Calculated properties

| Crystal | Space group | Functional | Remark | Enthalpy of mixing ΔH_mix from the P312 end members GeTiO4 and SnTiO4 [meV/atom] |
|---|---|---|---|---|
| SnGeTi2O8 | #143 | WC | doubtful: it includes the strain energy of another functional's geometry | 0.696 |